GGA-PBEsol predicts that Al9Ga3N2 (P-3m1) has a density of states within about 0.4 eV of the Fermi level of 0.341 states/eV per atom. GGA-PBEsol predicts that CdScAu (P-62m) has an energy of formation of -0.59 eV per atom. MACE-MPA-0 (machine-learned potential) gives RuCo₂NiGe₄ (Pm) a volume of 13.9 Å³ per atom. PBEsol+U gives Sr₂CuCrO₃S (Pmmn) (two-up, two-down spin sequence) a largest spin moment on one atom of 2.325 μB and an energy relative to the parallel start of 5.169 meV per Cr atom.